First-principles data

Task: estimate the r2SCAN + harmonic transition-state theory result for an N DB with two Si back bonds near the Si$_3$N$_4$/GaN interfaces on the polar faces (3.3 Å into the amorphous Si3N4 from interface 2, the N face, (000-1), of GaN against Si3N4, total charge 0, reaction: N-H → bare N + H on a nearby anion) (remark: one path at one site in one model; only H's modes are counted; no tunnelling; not checked against measurements).
Answer: kinetic isotope effect on the reverse rate, hydrogen over deuterium (at 125 °C) 3.3 and kinetic isotope effect on the reverse rate, hydrogen over deuterium (at 400 °C) 2.1

Q: What does r2SCAN + harmonic transition-state theory give for a Ga dangling bond (backed by two As and one O) near the interface of Al2O3 on cation-terminated In0.5Ga0.5As(001) (0.5 Å into the In0.5Ga0.5As from interface 1, the upper cation-terminated (001) face of In0.5Ga0.5As against Al2O3, total charge +1, reaction: Ga-H + H in a bond of the channel → bare Ga + H2) (remark: one path at one site in one model; the bonds that change differ from those named; the products have a lower arrangement; only H's modes are counted; no tunnelling; not checked against measurements)?
A: The kinetic isotope effect on the reverse rate, hydrogen over deuterium (at 125 °C) is 2.6 and the kinetic isotope effect on the reverse rate, hydrogen over deuterium (at 400 °C) is 2.2.

Task: estimate the r2SCAN + harmonic transition-state theory result for the near-interface arsenic dangling bond (backed by two gallium atoms and one aluminum atom) in a stack of Al$_2$O$_3$ on arsenic-terminated GaAs(001) (1.0 Å into the GaAs from interface 2, the lower As-terminated (001) face of GaAs against Al2O3, total charge +1, reaction: As-H + H on an anion → bare As + H2) (remark: one path at one site in one model; the bonds that change differ from those named; an end point may not be fully relaxed; more than one step, with one saddle converged; a lower spin state wasn't relaxed; only H's modes are counted, with one too many at the saddle; no tunnelling; not checked against measurements).
Answer: kinetic isotope effect on the reverse rate, hydrogen over deuterium (at 125 °C) 1.1 and kinetic isotope effect on the reverse rate, hydrogen over deuterium (at 400 °C) 1.0

Q: What does r2SCAN + harmonic transition-state theory give for a threefold-coordinated Ge with two O and one Ge neighbours and an unpaired dangling bond, near the GeO$_2$/Ge(001) interface (model 2) (1.1 Å into the amorphous GeO2 from interface 1, total charge 0, reaction: Ge• + HF → Ge-F + H) (remark: one path at one site in one model; a route with other bond changes is lower; an end point may not be fully relaxed; more than one step, with one saddle converged; only H's modes are counted; no tunnelling; not checked against measurements)?
A: The kinetic isotope effect on the reverse rate, hydrogen over deuterium (at 125 °C) is 1.4 and the kinetic isotope effect on the reverse rate, hydrogen over deuterium (at 400 °C) is 1.4.